Compound; System; Method; Remark; Result
a-SiO₂ slab carrying 1.4 free OH per nm² of surface; etch step (*O)3Si(OH) + HF(g) + HF(g) → (*O)3SiF + HF(g) + H2O(g) (HF replacing OH, with a second HF as the proton's relay), surface Si with pre-reaction bonds to O of 1.62, 1.64, 1.64 and 1.66 Å, of which the 1.62 Å one breaks, lateral cell area 1.45 nm²; transition-state theory on rev-vdW-DF2//r2SCAN+rVV10; "r2SCAN+rVV10 missed its lab check on barriers; one patch of a glass that a learned potential made; one site of one small amorphous model; other bonds change too; the surface is metastable, as it has a lower form"; "log10 of the rate constant in s⁻¹ for passage from the adsorbed state through the TS at 25 °C 3.0; log10 of the rate constant in s⁻¹ for passage from the adsorbed state through the TS at 250 °C 6.5; log10 of the rate constant in s⁻¹ for passage from the adsorbed state through the TS at 600 °C 8.3"
clean Si(001)-(2×1) with one Ga atom in the nearest equivalent top-layer site not bonded to the reaction site; reaction SiH4(g) → SiH3* + H* (dissociative adsorption) at the two atoms of one dimer (bare Si and bare Si), surface cell area 2.36 nm²; transition-state theory on HSE06-D3(BJ)//r2SCAN+rVV10; r2SCAN+rVV10 missed its lab check on barriers; "common logarithm of the rate constant in s⁻¹ for the adsorbed reactant to cross the barrier at 800 °C 10.4; common logarithm of the rate constant in s⁻¹ for the adsorbed reactant to cross the barrier at 1000 °C 10.7"
Si(001)-2×1, otherwise covered with H, at −3.0% in-plane strain; reaction Cl* + H* → HCl(g) (recombinative desorption) at neighbouring atoms of two dimers in one row (Si-Cl and Si-H), surface cell area 2.22 nm²; transition-state theory on r2SCAN+rVV10; "this method missed its lab check on barriers; a state with two lone dangling bonds may have a lower, spin-polarized form; the products lie above the transition state; the saddle may be that of another motion"; "log10[k(400 °C)/s⁻¹] -8.5; log10[k(600 °C)/s⁻¹] -3.2; log10[k(800 °C)/s⁻¹] 0.1; log10[k(1000 °C)/s⁻¹] 2.4"
Ge(110) surface with all other surface sites capped by H; reaction GeH3C4H9(g) → GeH2C4H9* + H* (dissociative adsorption) at two bonded surface atoms (bare Ge and bare Ge), surface cell area 1.36 nm²; transition-state theory on HSE06-D3(BJ)//r2SCAN+rVV10 with a ωB97M-V cluster correction; r2SCAN+rVV10 missed its lab check on barriers; "common logarithm of the rate constant in s⁻¹ for the adsorbed reactant to cross the barrier at 300 °C 5.6; common logarithm of the rate constant in s⁻¹ for the adsorbed reactant to cross the barrier at 400 °C 6.6; common logarithm of the rate constant in s⁻¹ for the adsorbed reactant to cross the barrier at 500 °C 7.4"
RuAl(110) at a terrace F density of 1.0 per nm²; etch step *AlF + *F → AlF2(g) (the Al is an adatom, and takes F from the terrace), surface unit cell of 1.00 nm²; transition-state theory on r2SCAN+rVV10; "not checked against measurements; r2SCAN+rVV10's magnetism here may be an artefact; the products lie above the transition state"; "lg(k/s⁻¹) for passage over the barrier at 25 °C 11.5; lg(k/s⁻¹) for passage over the barrier at 250 °C 12.1"
AlN(101̄0) fully covered by OH on the top Al sites and H on the top N sites, one per site; reaction O-H* + MoO2Cl2 → O-MoO2Cl* + HCl (first ligand exchange), surface cell area 0.93 nm²; transition-state theory on ωB97M-V//r2SCAN+rVV10; "r2SCAN+rVV10 missed its lab check on barriers; the products lie above the transition state"; "common logarithm of the rate constant in s⁻¹ for the adsorbed reactant to cross the barrier at 100 °C -1.0; common logarithm of the rate constant in s⁻¹ for the adsorbed reactant to cross the barrier at 200 °C 2.0; common logarithm of the rate constant in s⁻¹ for the adsorbed reactant to cross the barrier at 300 °C 3.9; common logarithm of the rate constant in s⁻¹ for the adsorbed reactant to cross the barrier at 400 °C 5.3"
(0001) surface of β-Si₃N₄ covered by 6.0 NH₂ and 6.0 NH per nm²; reaction N-H* + Hf(OMe)4 → N-Hf(OMe)3* + MeOH (first ligand exchange), surface cell area 1.50 nm²; transition-state theory on HSE06-D3(BJ)//r2SCAN+rVV10; "r2SCAN+rVV10 missed its lab check on barriers; the products lie above the transition state"; "common logarithm of the rate constant in s⁻¹ for the adsorbed reactant to cross the barrier at 100 °C 3.4; common logarithm of the rate constant in s⁻¹ for the adsorbed reactant to cross the barrier at 200 °C 5.4; common logarithm of the rate constant in s⁻¹ for the adsorbed reactant to cross the barrier at 300 °C 6.7; common logarithm of the rate constant in s⁻¹ for the adsorbed reactant to cross the barrier at 400 °C 7.6"
H-covered diamond(001)-2×1; reaction H* + H* → H2(g) (recombinative desorption) at the two atoms of one dimer (C-H and C-H), surface cell area 1.01 nm²; transition-state theory on r2SCAN+rVV10; "this method missed its lab check on barriers; a spin crossing wasn't calculated; its electronic state is in doubt; the saddle may be that of another motion"; "log10[k(700 °C)/s⁻¹] -7.0; log10[k(900 °C)/s⁻¹] -3.1; log10[k(1100 °C)/s⁻¹] -0.4"
amorphous HfO₂ with an OH coverage of 6.7 nm⁻²; etch step *Hf + *OH + HF(g) → *Hf-F + H2O(g) (HF turning OH into H2O), surface unit cell of 1.19 nm²; transition-state theory on ωB97M-V//r2SCAN+rVV10; "not checked against measurements; one patch of a glass that a learned potential made; other bonds change too; the products lie above the transition state"; "base-10 logarithm of the forward rate constant in s⁻¹ at 25 °C, with an intermediate as the initial state 8.1; base-10 logarithm of the forward rate constant in s⁻¹ at 250 °C, with an intermediate as the initial state 10.3; base-10 logarithm of the forward rate constant in s⁻¹ at 600 °C, with an intermediate as the initial state 11.4"
otherwise H-passivated Si(001)-2×1 surface; "reaction Si3H8(g) → SiH(SiH3)2* + H* (dissociative adsorption; SiH(SiH3)2 goes to the Ge atom and H to the Si atom) at the two atoms of one dimer (bare Si and bare Ge), surface cell area 2.36 nm²"; transition-state theory on ωB97M-V//r2SCAN+rVV10; r2SCAN+rVV10 missed its lab check on barriers; "common logarithm of the rate constant in s⁻¹ for the adsorbed reactant to cross the barrier at 800 °C 10.2; common logarithm of the rate constant in s⁻¹ for the adsorbed reactant to cross the barrier at 1000 °C 10.6"
F-covered Re(0001) (1.0 F atoms per nm² on the terrace); etch step *ReF2 + *F → ReF3(g) (the Re is an adatom, and takes F from the terrace), surface unit cell of 1.05 nm²; transition-state theory on r2SCAN+rVV10; "not checked against measurements; the products lie above the transition state"; "lg(k/s⁻¹) for passage over the barrier at 25 °C 1.8; lg(k/s⁻¹) for passage over the barrier at 250 °C 6.7; lg(k/s⁻¹) for passage over the barrier at 600 °C 9.2"
hydroxylated β-Ga₂O₃(010) with 5.8 terminal and 5.8 bridging OH/nm²; reaction O-H* + AlMe2(OiPr) → O-AlMe(OiPr)* + CH4 (first ligand exchange), surface cell area 1.37 nm²; transition-state theory on r2SCAN+rVV10; this method missed its lab check on barriers; "common logarithm of the rate constant in s⁻¹ for the adsorbed reactant to cross the barrier at 100 °C 4.0; common logarithm of the rate constant in s⁻¹ for the adsorbed reactant to cross the barrier at 200 °C 5.7; common logarithm of the rate constant in s⁻¹ for the adsorbed reactant to cross the barrier at 300 °C 6.8; common logarithm of the rate constant in s⁻¹ for the adsorbed reactant to cross the barrier at 400 °C 7.5"